Cl5MnSnTl [C2/c]
functional: r2SCAN+U+rVV10
E_hull: 92 meV/atom
mass density: 3.82 g cm⁻³
formation enthalpy with spin-orbit coupling: -1.234 eV per atom